First-principles data

gas-phase reaction Fe(CO)4(SMe2) → Fe(CO)4 + Me2S / a collision-limit estimate on PBE0-D3(BJ) (remark: not checked against measurements; a ground state's spin is unsure) / maximum possible log10 k∞ at 200 °C, k∞ in s⁻¹ 7.1 / maximum possible log10 k∞ at 300 °C, k∞ in s⁻¹ 9.3 / maximum possible log10 k∞ at 400 °C, k∞ in s⁻¹ 10.9
gas-phase reaction [Ag(NEtMe)]2 → 2 Ag(NEtMe) / a collision-limit estimate on ωB97M(2)//PBE0-D3(BJ) (remark: not checked against measurements) / maximum possible log10 k∞ at 200 °C, k∞ in s⁻¹ -3.6 / maximum possible log10 k∞ at 300 °C, k∞ in s⁻¹ 0.5 / maximum possible log10 k∞ at 400 °C, k∞ in s⁻¹ 3.5
gas-phase reaction IrCl(PF3)2 → Ir(PF3)2 + Cl / a collision-limit estimate on ωB97M(2)//PBE0-D3(BJ) (remark: not checked against measurements) / maximum possible log10 k∞ at 200 °C, k∞ in s⁻¹ -30.8 / maximum possible log10 k∞ at 300 °C, k∞ in s⁻¹ -22.3 / maximum possible log10 k∞ at 400 °C, k∞ in s⁻¹ -16.3
gas-phase reaction HfCp2Me2 → HfCp2Me + Me / a collision-limit estimate on ωB97M(2)//PBE0-D3(BJ) (remark: not checked against measurements) / maximum possible log10 k∞ at 200 °C, k∞ in s⁻¹ -12.8 / maximum possible log10 k∞ at 300 °C, k∞ in s⁻¹ -7.3 / maximum possible log10 k∞ at 400 °C, k∞ in s⁻¹ -3.4
the gas-phase reaction InMe(NH2)2 → InMe(NH2) + NH2 / a collision-limit estimate on PBE0-D3(BJ) (remark: not checked against measurements) / maximum possible log10 k∞ at 200 °C, k∞ in s⁻¹ -14.1 / maximum possible log10 k∞ at 300 °C, k∞ in s⁻¹ -8.4 / maximum possible log10 k∞ at 400 °C, k∞ in s⁻¹ -4.4
gas-phase reaction IrCp(CO)(NMe3) → IrCp(NMe3) + CO / a collision-limit estimate on r2SCAN-D4//PBE0-D3(BJ) (remark: not checked against measurements; a species has a lower, rearranged form) / maximum possible log10 k∞ at 200 °C, k∞ in s⁻¹ -14.2 / maximum possible log10 k∞ at 300 °C, k∞ in s⁻¹ -8.4 / maximum possible log10 k∞ at 400 °C, k∞ in s⁻¹ -4.4
gas-phase reaction ReCp(CO)2(N2) → ReCp(CO)2 + N2 / a collision-limit estimate on CCSD(T)//PBE0-D3(BJ) (remark: not checked against measurements) / maximum possible log10 k∞ at 200 °C, k∞ in s⁻¹ 2.2 / maximum possible log10 k∞ at 300 °C, k∞ in s⁻¹ 4.9 / maximum possible log10 k∞ at 400 °C, k∞ in s⁻¹ 6.8
the gas-phase reaction AlFCl2 → AlFCl + Cl / a collision-limit estimate on r2SCAN-D4//PBE0-D3(BJ) (remark: not checked against measurements) / maximum possible log10 k∞ at 200 °C, k∞ in s⁻¹ -35.4 / maximum possible log10 k∞ at 300 °C, k∞ in s⁻¹ -26.3 / maximum possible log10 k∞ at 400 °C, k∞ in s⁻¹ -19.9
gas-phase reaction [Al(OH)3]2 → 2 Al(OH)3 / a collision-limit estimate on ωB97M(2)//PBE0-D3(BJ) (remark: not checked against measurements) / maximum possible log10 k∞ at 200 °C, k∞ in s⁻¹ -8.1 / maximum possible log10 k∞ at 300 °C, k∞ in s⁻¹ -3.5 / maximum possible log10 k∞ at 400 °C, k∞ in s⁻¹ -0.3
gas-phase reaction Ge(NMe2)3(OH) → Ge(NMe2)3 + OH / a collision-limit estimate on r2SCAN-D4//PBE0-D3(BJ) (remark: not checked against measurements) / maximum possible log10 k∞ at 200 °C, k∞ in s⁻¹ -25.9 / maximum possible log10 k∞ at 300 °C, k∞ in s⁻¹ -18.2 / maximum possible log10 k∞ at 400 °C, k∞ in s⁻¹ -12.9
gas-phase reaction Ir(C5Me5)(chd) → Ir(chd) + C5Me5, chd: 1,3-cyclohexadiene / a collision-limit estimate on CCSD(T)//PBE0-D3(BJ) (remark: not checked against measurements) / maximum possible log10 k∞ at 200 °C, k∞ in s⁻¹ -36.5 / maximum possible log10 k∞ at 300 °C, k∞ in s⁻¹ -26.3 / maximum possible log10 k∞ at 400 °C, k∞ in s⁻¹ -19.1
gas-phase reaction CuCl(PMe3) → CuCl + PMe3 / a collision-limit estimate on ωB97M-V//PBE0-D3(BJ) (remark: not checked against measurements; unsure, as CCSD(T) disagrees) / maximum possible log10 k∞ at 200 °C, k∞ in s⁻¹ -5.3 / maximum possible log10 k∞ at 300 °C, k∞ in s⁻¹ -1.3 / maximum possible log10 k∞ at 400 °C, k∞ in s⁻¹ 1.5
gas-phase reaction IrCp(CO)(PF3) → IrCp(CO) + PF3 / a collision-limit estimate on PBE0-D3(BJ) (remark: not checked against measurements; a ground state's spin is unsure) / maximum possible log10 k∞ at 200 °C, k∞ in s⁻¹ -12.6 / maximum possible log10 k∞ at 300 °C, k∞ in s⁻¹ -6.9 / maximum possible log10 k∞ at 400 °C, k∞ in s⁻¹ -3.0
the gas-phase reaction MoF5(NEtMe) → MoF5 + NEtMe / a collision-limit estimate on ωB97M-V//PBE0-D3(BJ) (remark: not checked against measurements; unsure, as CCSD(T) disagrees) / maximum possible log10 k∞ at 200 °C, k∞ in s⁻¹ 0.2 / maximum possible log10 k∞ at 300 °C, k∞ in s⁻¹ 3.6 / maximum possible log10 k∞ at 400 °C, k∞ in s⁻¹ 6.1
the gas-phase reaction ZnHMe → ZnH + Me / a collision-limit estimate on r2SCAN-D4//PBE0-D3(BJ) (remark: not checked against measurements) / maximum possible log10 k∞ at 200 °C, k∞ in s⁻¹ -14.2 / maximum possible log10 k∞ at 300 °C, k∞ in s⁻¹ -8.7 / maximum possible log10 k∞ at 400 °C, k∞ in s⁻¹ -4.8
gas-phase reaction [LuF3]2 → 2 LuF3 / a collision-limit estimate on ωB97M-V//PBE0-D3(BJ) (remark: not checked against measurements) / maximum possible log10 k∞ at 200 °C, k∞ in s⁻¹ -10.9 / maximum possible log10 k∞ at 300 °C, k∞ in s⁻¹ -5.7 / maximum possible log10 k∞ at 400 °C, k∞ in s⁻¹ -2.1
gas-phase reaction Zr(iBu)(NMe2)3 → Zr(NMe2)3 + iBu / a collision-limit estimate on ωB97M(2)//PBE0-D3(BJ) (remark: not checked against measurements) / maximum possible log10 k∞ at 200 °C, k∞ in s⁻¹ -12.7 / maximum possible log10 k∞ at 300 °C, k∞ in s⁻¹ -6.9 / maximum possible log10 k∞ at 400 °C, k∞ in s⁻¹ -2.9
gas-phase reaction SiH3(OtBu) → SiH3 + OtBu / a collision-limit estimate on PBE0-D3(BJ) (remark: not checked against measurements) / maximum possible log10 k∞ at 200 °C, k∞ in s⁻¹ -29.6 / maximum possible log10 k∞ at 300 °C, k∞ in s⁻¹ -21.2 / maximum possible log10 k∞ at 400 °C, k∞ in s⁻¹ -15.3
gas-phase reaction Ca(dmae)2 → Ca(dmae) + dmae, dmae: 2-dimethylaminoethoxo / a collision-limit estimate on PBE0-D3(BJ) (remark: not checked against measurements) / maximum possible log10 k∞ at 200 °C, k∞ in s⁻¹ -26.6 / maximum possible log10 k∞ at 300 °C, k∞ in s⁻¹ -18.3 / maximum possible log10 k∞ at 400 °C, k∞ in s⁻¹ -12.5
the gas-phase reaction HfCl4(NMe3) → HfCl4 + NMe3 / a collision-limit estimate on ωB97M(2)//PBE0-D3(BJ) (remark: not checked against measurements) / maximum possible log10 k∞ at 200 °C, k∞ in s⁻¹ 6.9 / maximum possible log10 k∞ at 300 °C, k∞ in s⁻¹ 8.9 / maximum possible log10 k∞ at 400 °C, k∞ in s⁻¹ 10.3
gas-phase reaction GeMe3(CF3) → GeMe3 + CF3 / a collision-limit estimate on r2SCAN-D4//PBE0-D3(BJ) (remark: not checked against measurements) / maximum possible log10 k∞ at 200 °C, k∞ in s⁻¹ -15.7 / maximum possible log10 k∞ at 300 °C, k∞ in s⁻¹ -9.6 / maximum possible log10 k∞ at 400 °C, k∞ in s⁻¹ -5.3
gas-phase reaction PtCl2 → PtCl + Cl / a collision-limit estimate on PBE0-D3(BJ) (remark: not checked against measurements; spin-orbit coupling is treated only roughly) / maximum possible log10 k∞ at 200 °C, k∞ in s⁻¹ -21.7 / maximum possible log10 k∞ at 300 °C, k∞ in s⁻¹ -14.9 / maximum possible log10 k∞ at 400 °C, k∞ in s⁻¹ -10.2
gas-phase reaction ScCp2(NCO) → ScCp2 + NCO / a collision-limit estimate on ωB97M(2)//PBE0-D3(BJ) (remark: not checked against measurements) / maximum possible log10 k∞ at 200 °C, k∞ in s⁻¹ -36.5 / maximum possible log10 k∞ at 300 °C, k∞ in s⁻¹ -26.9 / maximum possible log10 k∞ at 400 °C, k∞ in s⁻¹ -20.1
gas-phase reaction NiCl2(C2H4) → NiCl2 + C2H4 / a collision-limit estimate on CCSD(T)//PBE0-D3(BJ) (remark: not checked against measurements; the program warned about an electronic state) / maximum possible log10 k∞ at 200 °C, k∞ in s⁻¹ 7.9 / maximum possible log10 k∞ at 300 °C, k∞ in s⁻¹ 9.4 / maximum possible log10 k∞ at 400 °C, k∞ in s⁻¹ 10.4
gas-phase reaction W(CO)5(NH3) → W(CO)5 + NH3 / a collision-limit estimate on r2SCAN-D4//PBE0-D3(BJ) (remark: not checked against measurements) / maximum possible log10 k∞ at 200 °C, k∞ in s⁻¹ 2.3 / maximum possible log10 k∞ at 300 °C, k∞ in s⁻¹ 5.0 / maximum possible log10 k∞ at 400 °C, k∞ in s⁻¹ 6.8
gas-phase reaction PMe2(iPr) → PMe2 + iPr / a collision-limit estimate on r2SCAN-D4//PBE0-D3(BJ) (remark: not checked against measurements) / maximum possible log10 k∞ at 200 °C, k∞ in s⁻¹ -7.7 / maximum possible log10 k∞ at 300 °C, k∞ in s⁻¹ -2.9 / maximum possible log10 k∞ at 400 °C, k∞ in s⁻¹ 0.5
gas-phase reaction RhCp(C2H4)2 → Rh(C2H4)2 + Cp / a collision-limit estimate on CCSD(T)//PBE0-D3(BJ) (remark: not checked against measurements) / maximum possible log10 k∞ at 200 °C, k∞ in s⁻¹ -20.6 / maximum possible log10 k∞ at 300 °C, k∞ in s⁻¹ -13.6 / maximum possible log10 k∞ at 400 °C, k∞ in s⁻¹ -8.6
gas-phase reaction Ga(acnac) → Ga + acnac, acnac: 4-methylamino-3-penten-2-onato / a collision-limit estimate on ωB97M-V//PBE0-D3(BJ) (remark: not checked against measurements) / maximum possible log10 k∞ at 200 °C, k∞ in s⁻¹ -26.0 / maximum possible log10 k∞ at 300 °C, k∞ in s⁻¹ -18.4 / maximum possible log10 k∞ at 400 °C, k∞ in s⁻¹ -13.1
gas-phase reaction BMe2(OtBu) → BMe2 + OtBu / a collision-limit estimate on ωB97M(2)//PBE0-D3(BJ) (remark: not checked against measurements) / maximum possible log10 k∞ at 200 °C, k∞ in s⁻¹ -42.7 / maximum possible log10 k∞ at 300 °C, k∞ in s⁻¹ -31.7 / maximum possible log10 k∞ at 400 °C, k∞ in s⁻¹ -24.0
gas-phase reaction Ti(NMe2)3(acac) → Ti(NMe2)3 + acac, acac: acetylacetonato / a collision-limit estimate on ωB97M-V//PBE0-D3(BJ) (remark: not checked against measurements; unsure, as CCSD(T) disagrees) / maximum possible log10 k∞ at 200 °C, k∞ in s⁻¹ -24.8 / maximum possible log10 k∞ at 300 °C, k∞ in s⁻¹ -16.8 / maximum possible log10 k∞ at 400 °C, k∞ in s⁻¹ -11.2
gas-phase reaction RhCp(CO)(SMe2) → RhCp(SMe2) + CO / a collision-limit estimate on ωB97M(2)//PBE0-D3(BJ) (remark: not checked against measurements; a ground state's spin is unsure) / maximum possible log10 k∞ at 200 °C, k∞ in s⁻¹ -8.3 / maximum possible log10 k∞ at 300 °C, k∞ in s⁻¹ -3.5 / maximum possible log10 k∞ at 400 °C, k∞ in s⁻¹ -0.1
the gas-phase reaction MgCp2 → MgCp + Cp / a collision-limit estimate on CCSD(T)//PBE0-D3(BJ) (remark: not checked against measurements) / maximum possible log10 k∞ at 200 °C, k∞ in s⁻¹ -18.1 / maximum possible log10 k∞ at 300 °C, k∞ in s⁻¹ -11.4 / maximum possible log10 k∞ at 400 °C, k∞ in s⁻¹ -6.8